At the PET-OMat-S (machine-learned potential) level, TaNbN<sub>2</sub> in P-6m2, no. 187 shows a lowest optical phonon at the zone centre (negative if imaginary) of 103.4 cm⁻¹.
According to DFT-PBEsol, WHfC2 in R-3m has a volume of 11 Å³ per atom.
According to HSE06+D3(BJ), Na4SeSO8 in F222, no. 22 (-3.6% uniaxial strain parallel to [100]) has a computed smallest direct gap of 6.060 eV.
At the SevenNet-0 (machine-learned potential) level, Cd3In in Pm-3m (remark: without LO-TO splitting) shows a highest zone-center phonon frequency of 71 cm⁻¹.
According to MACE-MPA-0 (machine-learned potential), La<sub>4</sub>P<sub>2</sub>O<sub>3</sub> in P-6m2, no. 187 has a lowest optical phonon at the zone centre (negative if imaginary) of -73.56 cm⁻¹.
At the DFT-PBE level, Pd2TiNiGe2 in P-6m2 (remark: doubtful: it includes the strain energy of another functional's geometry) shows a formation energy of -0.3 eV per atom.
According to WC, HfW<sub>3</sub>Ge<sub>2</sub>Si<sub>6</sub> in Cm, no. 8 (remark: doubtful: it includes the strain energy of another functional's geometry) has a formation energy of -0.3 eV per atom.
According to DFT-PBE, Sn<sub>3</sub>C<sub>2</sub>Ge in P3m1, no. 156 has a density of states within about 0.4 eV of the Fermi level of 0.189 states/eV per atom.
At the GFN1-xTB (tight binding) level, WMoSe4 in P-3m1 (+1.5% biaxial strain in the (0001) plane) shows a volume of 20 Å³ per atom.
According to MACE-MPA-0 (machine-learned potential), W2NiAl5 in P4/mmm has a formation energy of -0.1 eV per atom.
According to DFT-PBE, Sn<sub>3</sub>Ge<sub>2</sub>SiN<sub>8</sub> in C2/m, no. 12 (+2% [001] uniaxial strain) has a computed band gap of 1.1 eV.
At the HSE06@PBE level, Hg<sub>2</sub>Zn<sub>6</sub>S<sub>7</sub>Se in P3m1, no. 156 ((11-20) biaxial strain, ε = +1%) shows a computed band gap of 1.6 eV.
According to DFT-PBE, TiAgAl<sub>2</sub> in P4/mmm, no. 123 (at 4.5 gigapascals) has a volume of 16 Å³ per atom.
At the DFT-PBE level, Ta<sub>5</sub>Nb<sub>3</sub>C<sub>8</sub> in R3m, no. 160 (-0.75% [0001] uniaxial strain) shows a density of states within about 0.4 eV of the Fermi level of 0.340 states/eV per atom, an energy relative to the unstrained cell of 0.886 meV/atom and a uniaxial stress, positive in tension of -3.332 GPa.
According to DFT-PBE, In<sub>4</sub>Ga<sub>2</sub>As<sub>3</sub>Sb<sub>3</sub> in Amm2, no. 38 (under +6.75% shear between [100] and [010]) has a density of states within about 0.4 eV of the Fermi level of 0.329 states/eV per atom, an energy relative to the unstrained cell of 10.74 meV/atom and a shear stress of 1.869 GPa.
At the RPBE level, Mg<sub>2</sub>Cd<sub>2</sub>Zn<sub>3</sub>Se<sub>7</sub> in R3m, no. 160 shows a hole mass (harmonic mean over directions) of 0.374 m_e, a shear modulus (Hill average) of 18.60 GPa, a Young's modulus (Hill average) of 49.52 GPa, an elastic constant C11 of 77.99 GPa and an elastic constant C12 of 35.59 GPa.